First-principles data

Crystal & Space group & Case & Method & Lowest optical phonon frequency at Γ (imaginary shown as negative) [cm-1] \\
\hline
HfTi2In & P4/mmm & - & PET-MAD-S 1.6 (machine-learned potential) & 126.1 \\
ordered Zn₀.₅Hg₀.₅Se₀.₅Te₀.₅ & P3m1, #156 & (001) in-plane biaxial strain of +1.5% & Stillinger-Weber (force field) & 27.62 \\
ordered NaIn₀.₅Ga₀.₅Se₂ & I4̄, #82 & at p = 1.5 GPa & PET-OMat-S (machine-learned potential) & 47.74 \\
ordered Hf₀.₅Ti₁.₅N & Imma, #74 & - & MACE-MPA-0 (machine-learned potential) & 66.24 \\